ordered Ag2Te0.5S2.5 in I4/m, no. 87 by WC -> formation energy -0.04 eV/atom